1. HCO adsorbed on Mo(110) precovered with 1.7 C6H6 per nm², 1.75 nm² cell: RPBE//rev-vdW-DF2 (remark: the same calculation in rev-vdW-DF2 missed its lab check on clean surfaces; the clean surface's cell may differ in width) ΔΔE_ads vs. clean surface (positive = weaker binding) 0.06 eV
2. hafnon (hafnium orthosilicate), Zn_Hf defect, charge -1, spin 1/2, about Cs symmetry, nucleus: Hf with 8 O at 2.08 to 2.30 Å, 2.16 Å from the atom with the most spin: DD-PBE0 on HSE06 geometries (remark: this charge is never the stable one; the isotropic part lacks core polarization) A_iso(¹⁷⁷Hf) -15.2 MHz, dipolar ¹⁷⁷Hf hyperfine coupling constant T (A∥ = a_iso + 2T) -0.36 MHz
3. unsupported (11-20) film of hexagonal (P-3m1) La2O3, 8 cation layers thick, hkl in the 3.9 × 3.9 × 6.1 Å cell setting, 2 HF/41 Å² adsorbed on each face: r2SCAN+rVV10 (remark: not checked against measurements; sensitive to the arrangement of H; the k-mesh can miss a band edge) electron affinity measured from the bulk E_C to the mean of the two surface vacuum levels 0.96 eV
4. tantalum heminitride (space group P-31m), vanadium diffusion via vacancies, occupying the Ta lattice site, associated with a missing Ta atom: RPBE on r2SCAN geometries (remark: the same calculation in r2SCAN missed its lab check) E_a for diffusion at constant c_v 3.23 eV
5. zirconium disilicide (space group Cmcm), Ga_Si defect, most favorable crystallographically distinct site: PBEsol on r2SCAN geometries (remark: not checked against measurements) heat of solution of gallium (references: bulk Ga and bulk Si) -0.02 eV
6. baddeleyite-type hafnium dioxide, Cu_Hf defect, charge -2, 1 unpaired electron, off-site Cu, no free-carrier scattering, 1×10²⁰ cm⁻³, direction-averaged: HSE06 (partly with r2SCAN force constants) + T-matrix and Boltzmann transport (remark: the same calculation in r2SCAN missed its lab check on dopants that give free carriers; the defect's scattering is probably a little low; leaves out scattering by the defect's spin or reorientation; the host's anharmonic force constants fit less well than usual) lattice thermal conductivity at room temperature with a boundary scattering length of 20 nm 4.60 W/m·K, lattice thermal conductivity at room temperature with a boundary scattering length of 100 nm 6.76 W/m·K, lattice thermal conductivity at room temperature with a boundary scattering length of 1000 nm 9.25 W/m·K
7. gaseous IrCp(NCMe), name: (acetonitrile)(cyclopentadienyl)iridium: ωB97M-V without VV10//ωB97X-D3(BJ) (remark: not checked against measurements) average static electronic dipole polarizability 17.6 Å3
8. amorphous oxide of In and Ga in the atomic ratio 1:2, Ga atom (bonded to 4 O; 3.59 Å from the defect) at an O vacancy holding two H (charge 0; as two H on metals; the missing O was bonded to 2 In and 1 Ga; nearest metals Ga at 1.9 Å, Ga at 2.7 Å, In at 2.9 Å, Ga at 3.2 Å and In at 3.3 Å): HSE06 on r2SCAN geometries (remark: such values missed their lab check; a learned potential made the glass; the sign means little, as η is near 1) ⁷¹Ga C_Q -24.6 MHz
9. the aqueous cleavage of the Si-H bond of Si(OSiH3)3-H (a cluster model of silicon's native oxide) by water (helped by ethylenediamine), 3 further explicit waters, etchant at 1 mol/L, associative path: ωB97M-V/C-PCM//B3LYP-D4 (remark: this method missed its lab check) Δ‡G at 25 °C (greatest increase from the reactants or any preceding local minimum) 59.4 kJ mol⁻¹, base-10 logarithm of the per-bond Eyring rate in s⁻¹ at 25 °C and an etchant concentration of 1 mol L⁻¹ 2.4
10. bare cubic TaN(100), distorted, N atom (in C2H6N; bonded to 2 C, and to Ta of the surface) of reacted Sn(NMe2)4 (split into C6H18N3Sn (on Ta) and C2H6N (on Ta)), coverage 0.65 per nm²: PBEsol ΔSCF on r2SCAN+rVV10 geometries (remark: its lab check passed, but had no case like this; the thin slab distorts; the surface is metastable, as it has a lower form; the slab is probably too thin, so it may be 0.4 eV off; other products may be lower) N 1s core-level binding energy relative to E_F (calibrated against one experimental peak) 398.34 eV, N 1s binding energy shift relative to the substrate peak -0.29 eV
11. Zn0.67Mg0.33O, layered hexagonal, buckling suppressed by constraint, Sr dopant on 4.17% of cation sites, unstressed, disorder represented by a single Zn30Mg16Sr2O48 quasirandom cell: HSE06 on r2SCAN+rVV10 geometries (remark: not checked against measurements) valence band top measured from that of the wurtzite phase, using anion alignment 0.30 eV, shift of the conduction band minimum from its wurtzite-phase value, referenced to the anions 0.10 eV
12. a-InGaZnO (In:Ga:Zn = 1:1:2), Zn atom (bonded to 3 O and 1 H; to 4 O without the defect; 1.66 Å from the defect) at an O vacancy holding one H (charge -1; as H on metal; the missing O was bonded to 1 In, 1 Ga and 2 Zn; nearest metals In at 2.0 Å, Zn at 2.0 Å, Zn at 2.1 Å, Ga at 2.2 Å and Zn at 3.4 Å): DFT (r2SCAN) (remark: not checked against measurements; a learned potential made the glass; metals trap two of the electrons, and in HSE06 such forms are almost never as stable as charge +1; without the cell's charged background, about 0.2 eV higher per unit of positive charge; with the core hole its sign may differ) initial-state contribution to the Zn 1s binding energy shift from the average over Zn atoms in the defect-free film 0.50 eV, Zn 1s BE shift (initial state only, same atom, defective minus pristine) 0.31 eV
13. surface obtained by adding 13.5 F atoms per nm² to pristine Si(100) with tilted dimers in p(2×2) order, one impact of a neutral 35 eV Ar atom, normal incidence, impact parameters 0.72 Å to F (1.0 Å above the surface) and 1.81 Å to Si (0.2 Å below), slab at 0 K, depth measured from the topmost host atom, positive inward: r2SCAN molecular dynamics (remark: one trajectory, not a mean) r(projectile–nearest atom) at t = 32.2 fs 2.07 angstrom, r(projectile–nearest atom) at t = 42.5 fs 1.91 angstrom, r(projectile–nearest atom) at t = 77.8 fs 2.52 angstrom, r(projectile–nearest atom) at t = 129.4 fs 2.63 angstrom, r(projectile–nearest atom) at t = 198.4 fs 3.02 angstrom, r(projectile–nearest atom) at t = 258.4 fs 3.20 angstrom
14. amorphous oxide of In and Zn in the atomic ratio 5:1, O atom (bonded to 4 In at 2.14 to 2.26 Å), pristine, quenched model 5: LAK on r2SCAN geometries (remark: such values missed their lab check; a learned potential made the glass; the sign means little, as η is near 1) ¹⁷O C_Q 1.80 MHz
15. HfZrO4 (space group Pc), Ag on Hf's site, net spin 1 μB at charge -2 and 0 μB at charge -3: DFT (r2SCAN) (remark: such barriers missed their lab check, and real ones can be far lower) ΔE_b for electron capture, q = -2 (classical, from potential energy curves along the configuration coordinate) 0.49 eV, Marcus activation energy for electron capture by the defect in charge state -2 0.49 eV
16. the reaction Al(CH3)* → Al* + CH3* on Al-terminated Ni2Al3(10-11): RPBE//rev-vdW-DF2 (remark: the barrier may be too low, as DFT didn't follow the whole path) barrier height from the adsorbed reactant to the transition state 0.93 eV
17. wurtzite aluminium nitride, Ti_Al–Zr_Al pair, charge -1, spin 1/2, about Cs symmetry, nucleus: N with 3 Al at 1.87 to 1.89 Å, 1 Ti at 2.09 Å and 1 Zr at 2.59 Å, 2.59 Å from the atom with the most spin: hybrid DFT (HSE06) (remark: the ground state is unsure; the sign means little, as η is near 1) e²Qq/h (¹⁴N) 0.80 MHz, asymmetry parameter η 0.90
18. H-passivated Ge(100)-2×1 surface with H–Ge–Ge–H dimers, ordered monolayer of the alkene C8H3F5 (Ge-H* + R-CH=CH2 → Ge-CH2CH2R*, R = pentafluorophenyl), 3.13 molecules/nm², 2 per cell: rev-vdW-DF2 number of adsorbate–surface bonds averaged over the molecules 1 per molecule, mean molecule–substrate carbon–germanium bond distance 2.00 angstrom
19. a-Ru54Al36C10, structure obtained by quenching the liquid: DFT-PBEsol (remark: a learned potential made the glass) density (ρ) 8.23 g/cc
20. ZnO:Cd (P6₃mc) with [Cd] = 5.9×10²⁰ cm⁻³ (1.39% of Zn sites), periodically repeated neutral dopants, lattice constants fixed at the undoped r2SCAN values, no SOC: LAK on r2SCAN geometries (remark: not checked against measurements) calculated forbidden energy gap of the dopant-free host 1.463 eV, calculated E_LUMO − E_HOMO of the doped cell over the sampled k-points 1.438 eV
21. reaction Ni(tmeda)Cl2* + SiCl3* → Ni(tmeda)Cl* + SiCl4* on Ni/Si-terminated NiSi(010) (axes b < a < c), tmeda: tetramethylethylenediamine: RPBE//rev-vdW-DF2 (remark: may include a sideways shift of the top layer, which this method favours) activation barrier with respect to the separately adsorbed reactants 1.73 eV
22. amorphous In2O3, In atom (bonded to 5 O; 2.94 Å from the defect) at interstitial H (charge -1; as a hydroxyl; nearest metals In at 2.6 Å, In at 2.7 Å, In at 2.7 Å, In at 2.9 Å and In at 2.9 Å): DFT (r2SCAN) (remark: not checked against measurements; a learned potential made the glass; metals trap two of the electrons, and in HSE06 such forms are almost never as stable as charge +1; includes a lasting rearrangement of the glass; without the cell's charged background, about 0.2 eV higher per unit of positive charge; with the core hole its sign may differ) initial-state contribution to the In 1s binding energy shift from the average over In atoms in the defect-free film 0.06 eV, In 1s BE shift (initial state only, same atom, defective minus pristine) -0.02 eV
23. F⁻ attack on SiF3-CH2Si(OH)3 (a cluster representing SiC or SiCO) with Si–C cleavage in water, 3 additional explicit H₂O, etchant at 1 mol L⁻¹, alternative pathway (associative) rather than the lowest found: PBE0-D3(BJ)/SMD//B3LYP-D4 (remark: this method missed its lab check; the vibrations don't confirm a saddle) Δ‡G at 25 °C (greatest increase from the reactants or any preceding local minimum) 123.5 kJ mol⁻¹
24. antipolar orthorhombic (Pbca) Hf0.75Zr0.25O2 with Ge on 3.12% of the cation sites, stress-free, one quasi-random Hf23Zr8GeO64 cell: DFT (LDA) (remark: not checked against measurements) smallest pseudocubic lattice constant 4.955 angstrom, median of the three pseudocubic lattice parameters 5.002 angstrom, max(a_pc, b_pc, c_pc) 5.172 angstrom